Calculated properties

Pt$_3$CoFe$_4$(100) (space group I4/mmm), 5.6 Å film | EAM (force field) | surface energy 2.5 J/m²
Nb5In2 (space group C2/m), (100) surface, 9.9 Å film | MACE-MPA-0 (machine-learned potential) | surface energy 1.7 J/m²
nickel monoaluminide(11-20) (space group P3m1), 5.4 Å film | LDA (remark: doubtful: it includes the strain energy of another functional's geometry) | surface energy 1.9 J/m²
MoSc$_6$As$_2$(10-10) (space group P-62m), 18.8 Å film | WC (remark: doubtful: it includes the strain energy of another functional's geometry) | surface energy 1.2 J/m²
InLaPo$_2$(110) (space group Amm2), 9.7 Å film | vdW-DF | surface energy 0.4 J/m²
In$_6$Y(101) (space group P4/nbm), 7.7 Å film | PBEsol | surface energy 0.6 J/m²
CuAsSe2 (space group Pna21), (100) surface, 7.6 Å film | LDA (remark: doubtful: it includes the strain energy of another functional's geometry) | surface energy 0.3 J/m²
NaCl-type sodium hydride(001), 11.9 Å film | r2SCAN | surface energy 0.3 J/m²
InZnCa(10-10) (space group P-62m), 12.6 Å film | r²SCAN+rVV10 | surface energy 0.9 J/m²
HfAuN (space group R-3m), (11-20) surface, 10.5 Å film | vdW-DF-C09 (remark: doubtful: it includes the strain energy of another functional's geometry) | surface energy 1.9 J/m²
ZnCd$_2$SSe$_2$(11-20) (space group P3m1), 6.2 Å film | HSE06 | surface energy 0.4 J/m²
NiPdCo$_3$Fe$_5$(110) (space group P4mm), 7.6 Å film | SevenNet-l3i5 (machine-learned potential) | surface energy 2.7 J/m²
Cd$_3$MgS$_2$Te$_2$(010) (space group Cm), 6.5 Å film | PBEsol | surface energy 0.4 J/m²
Al$_2$Co$_3$Mo(101) (space group P4/mmm), 7.9 Å film | HSE06 (remark: doubtful: it includes the strain energy of another functional's geometry) | surface energy 3.0 J/m²
ordered Ba$_{0.75}$Sr$_{0.25}$(11-20) (space group P-6m2), 6.4 Å film | HSEsol (remark: doubtful: it includes the strain energy of another functional's geometry) | surface energy 0.4 J/m²
WNi2 (space group Immm), (110) surface, 8.5 Å film | HSE06 (remark: doubtful: it includes the strain energy of another functional's geometry) | surface energy 2.7 J/m²
Ga$_3$Co$_2$La$_3$(010) (space group C2/m), 8.7 Å film | r2SCAN | surface energy 1.3 J/m²
Pt$_2$TiMgSr(100) (space group I-4m2), 4.3 Å film | PBEsol | surface energy 1.2 J/m²
RuPt2 (space group I4/mmm), (001) surface, 17.5 Å film | HSE06 (remark: doubtful: it includes the strain energy of another functional's geometry) | surface energy 1.9 J/m²
SnNb$_2$Hf(010) (space group P2$_1$/m), 3.6 Å film | HSE06 (remark: doubtful: it includes the strain energy of another functional's geometry) | surface energy 2.0 J/m²
ScPd2AgGa2 (space group P-3m1), (11-20) surface, 8.8 Å film | PBEsol | surface energy 1.4 J/m²
NiCo$_5$Rh(11-20) (space group R3m), 3.8 Å film | PBEsol | surface energy 2.7 J/m²
V$_2$NbC(010) (space group Cmcm), 13.2 Å film | r2SCAN | surface energy 3.0 J/m²
BiAuBaSe$_3$(010) (space group P2$_1$/m), 4.2 Å film | WC (remark: doubtful: it includes the strain energy of another functional's geometry) | surface energy 0.5 J/m²